Within PET-MAD, in a cluster expansion on structures that the potential relaxed and DFT didn't, CaYPd6 (space group Pmma) (pair: Ca Y) is found to have an antisite fraction at 1000 K from an MLIP-based cluster expansion of 50 % and a chemical ordering energy from a cluster expansion fitted to a machine-learning potential of -1 meV/atom.